Calculated properties

With r²SCAN, we obtain for the silicon-silicon pair (Si_Hf–Si_Hf) in hafnium zirconate (HfZrO4) in No. 7 (polar orthorhombic phase, Hf and Zr in alternate (001) planes, charge 0, C1 symmetry, local vibrational mode: the 2nd highest of 3 found about its light atoms, mainly a stretch of O-Si) (remark: may lie within the host's longitudinal optical band) a fraction of the mode's kinetic energy on one O atom 1.70 Å from the defect Si atom of 0.24, a modal KE fraction on the defect Si with the smaller d_min(Si–O) of 0.12, a fraction of the mode's kinetic energy on one O atom 1.77 Å from the defect Si atom of 0.10, a fraction of the mode's kinetic energy on one O atom 1.86 Å from the defect Si atom of 0.06, a kinetic energy fraction of the mode localized on an O atom near the defect of 0.04 and a fraction of the mode's kinetic energy on an O atom 1.71 Å from the defect's Si (larger fraction of 2 such atoms) of 0.02. With PBEsol, we obtain for the band of the O-H stretch of hydrogen-bonded OH bonded to Ta (one mode per cell) at the reacting site after the step Ta-O-H* + HfCl4 → Ta-O-HfCl3* + HCl (earlier: TaCl5 binds at O-H and loses Cl as HCl, then H2O replaces the grafted group's Cl with OH, releasing HCl (four times)) on (101) surface of α-cristobalite SiO2 with 4.9 Q³ silanols/nm² (1.6 nm² cell) (remark: such values missed their lab check in r2SCAN+rVV10; the product may have lower forms) a harmonic vibrational frequency of 3164 cm^-1. Calculations on chromium replacing nickel (Cr_Ni) in dinickel silicide (Ni2Si) in No. 62 (the lowest of the inequivalent sites) with r²SCAN (remark: not checked against measurements) yield a solution energy of Cr relative to bulk Cr and bulk Ni of 0.89 eV. Calculations on the nitrogen-aluminum pair (N_O–Al_Mg) in magnesium monoxide (MgO) in No. 225 (charge +1, spin 1/2, about C2v symmetry, nucleus: O with 6 Mg at 2.10 to 2.14 Å, 2.93 Å from the atom with the most spin, mean of 2 alike) with DD-PBE0 on HSE06 geometries yield an isotropic hyperfine parameter a for ¹⁷O of -11.8 MHz, an electron–nuclear dipolar coupling constant T for ¹⁷O (A∥ = A_iso + 2T) of -7.02 MHz, a quadrupolar coupling constant χ of oxygen-17 of -0.73 MHz and a spin density integrated over the atom's Voronoi cell of 0.039 electrons.